formula & symmetry & method & remark & formation energy from the elements [eV/atom] \\
\hline
La2Ni2SnSiAs2 & P4mm & PET-OMat-S (machine-learned potential) & - & -0.83 \\
Au9Zn2 & C2/m, monoclinic & PBEsol & - & -0.10 \\
NaAu3ZrTe4 & Imm2, orthorhombic & r²SCAN & - & -0.50 \\
Ta2MoCo8Ni & P3m1 & PET-OMat-S (machine-learned potential) & - & -0.08 \\
CaIr2In2 & P21/m, monoclinic & MACE-MPA-0 (machine-learned potential) & - & -0.27 \\
La2CrIr3P4 & P-4m2, tetragonal & r²SCAN & - & -1.12 \\
HfPd3Te2Se6 & P1 & r2SCAN-L & doubtful: it includes the strain energy of another functional's geometry & -0.52 \\
Ti3VSe3Te5 & P3m1 & rev-vdW-DF2 & - & -0.67 \\
Hf2Cu6C & Fm-3m, cubic & PBEsol & - & 0.29 \\
Ti8MoWRh6 & I4/mmm & PBEsol & - & -0.62 \\
SnHgS2 & P-3m1 & WC & - & -0.27 \\
C12H16CdN2Te8 & C2/m, monoclinic & HSE06+D3(BJ) & doubtful: it includes the strain energy of another functional's geometry & 0.25 \\
Fe2AuCo2NiGa2 & P-4m2, tetragonal & vdW-DF-cx & doubtful: it includes the strain energy of another functional's geometry & -0.07 \\
TiHf5NiPt & Pmm2, orthorhombic & r2SCAN+rVV10 & doubtful: it includes the strain energy of another functional's geometry & -0.29 \\
LaTlInAsSe4 & P2/m, monoclinic & r²SCAN & - & -0.85 \\
Sc3IrRhPb & I4/mmm, tetragonal & r²SCAN & - & -0.89 \\